DFT results

| Compound | Space group | System | Theory | Remark | Result |
|---|---|---|---|---|---|
| alpha-quartz SiO2 | P3221 | Ge on Si's site next to a vacancy of O, charge +1, spin 1/2, about C1 symmetry, nucleus: O with 1 Si at 1.61 Å and 1 Ge at 1.75 Å, 1.75 Å from the atom with the most spin, the 3rd highest in isotropic coupling's size of 3 such | DFT-HSE06 | this charge is never the stable one | a_iso(¹⁷O) -40.5 MHz; axial component of the ¹⁷O hyperfine tensor, (A∥ − A_iso)/2 -21.7 MHz; CQ(¹⁷O) -6.06 MHz; ηQ 0.58; spin-up minus spin-down electron count in the atom's Voronoi cell 0.120 electrons; s contribution to the site's PAW-sphere spin magnetisation 0.005 electrons |
| gaseous Ta(O)H⁺ | - | doublet, cation of: hydridooxotantalum | r2SCAN-D4//ωB97X-D3(BJ) | a ground state's spin is unsure | relative electronic energy of the quartet state (doublet = 0) 0.29 eV |
| peroxide defect formed by hole self-trapping (charge state +2) in amorphous In-Ga-Zn-O (In:Ga:Zn = 3:1:1) | - | - | DFT-HSE06 | a learned potential made the glass; not checked against measurements, and a related check on crystals missed | standard deviation σ of the defect transition level between charge states +2 and 0, over sites at the VB top 0.16 eV; SD of ε(+2/0) − E_VBM over sites at the valence band top 0.11 eV |
| fcc iridium | - | Sn–vacancy pair moving on the Ir sublattice, path: the lowest for long-range travel | RPBE | - | migration energy 2.76 eV |
| reaction N2H4* → 2 NH2* on Mo(110) precovered with 1.7 PhEt per nm² | - | 1.75 nm² cell, PhEt: ethylbenzene | optB88-vdW//rev-vdW-DF2 | not checked against measurements; the search may have missed a lower arrangement of the layer | ΔE_rxn (species adsorbed separately) -2.89 eV |
| t-phase ZrO2 (P42/nmc) with 6.25% Gd (cation-site basis) and 1.56% compensating O vacancies (O-site basis) | - | film constrained in plane to the (111) net of the polar phase, biaxially strained by +2%, own lowest-energy orientation, alloy modeled by one Zr30Gd2O63 SQS | r2SCAN+rVV10 | this method missed its lab check; the tetragonal cell is distorted, and is tetragonal only on average | energy relative to the polar orthorhombic Pca2_1 film -8.0 meV per formula unit |
| the aqueous cleavage of the Ga-O bond of Ga(OH)2(H2O)-OZn(OH)(H2O)2 (a cluster model of an oxide of In, Ga, Zn or Sn, such as IGZO or ITO) by HF | - | 3 further explicit waters, etchant at 1 mol/L, a path on which the metal first binds the new group | PBE0-D3(BJ)/SMD//B3LYP-D4 | this method missed its lab check; includes the metal's uptake of water; the metal may hold too few waters; forms with a further bridge, which can be much lower, were left out | G_rel of the reactant complex (RC) at 25 °C, with the infinitely separated reactants set to zero -29.5 kJ mol⁻¹; first transition-state free energy referenced to the reactants at infinite separation (gallium–fluorine bond formation, 25 °C) 2.0 kJ mol⁻¹; ΔG of the intermediate vs. separated reactants (bond intact, new ligand other than H2O on the metal, 25 °C) -25.0 kJ mol⁻¹; ΔG_TS2 relative to the free reactants (Ga-O breaking, T = 25 °C) 0.5 kJ mol⁻¹; ΔG of the product complex vs. separated reactants (25 °C) -18.6 kJ mol⁻¹ |
| R3m-phase InGaZnO4 doped on the In site at Si/(Si + In) = 25 at.% (3.1×10²¹ Si atoms/cm³) | - | crystal with separate Ga and Zn layers, neutral dopants in a periodic supercell, undoped r2SCAN lattice parameters, without SOC | TASK on r2SCAN geometries | the same calculation in HSE06 missed its lab check | Moss–Burstein shift from rigid-band filling of the pure host to the same electron concentration 1.906 eV; optical effective mass m*_opt from rigidly filling the undoped host's conduction band with as many electrons 0.655 m_0; unscreened plasmon energy of the undoped host at matched electron density in the rigid-band approximation (RBA) 2.54 eV |